Simulation summary

BiLuO3 (Pnma), substitutional Ti impurity at the Bi site (TiBi), 12.5% Ti; HSE; unit cell dimension a 6.044 Å; length of lattice vector b 8.236 Å; cell parameter along the c axis 5.728 Å; doped-site bond distance d_avg, averaged over the 3 nearest neighbours 1.840 Å; ΔV_atom/V_atom -1.433 %
AlPd6La2 (P-3m1); r²SCAN; unit cell dimension a 5.779 Å; cell parameter along the c axis 5.910 Å; density 9.164 g cm⁻³; mean nearest-neighbour distance 2.592 Å; minimum atomic pair distance r_min 2.487 Å
AgAlTe2 (I-42d), Ru substituting for Ag, 1 in 8; HSE; unit cell dimension a 6.357 Å; cell parameter along the c axis 12.13 Å; doped-site bond distance d_avg, averaged over the 4 nearest neighbours 2.728 Å; ΔV_atom/V_atom -0.632 %
Ti4HfC5 (R-3m); r²SCAN; unit cell dimension a 3.112 Å; cell parameter along the c axis 37.99 Å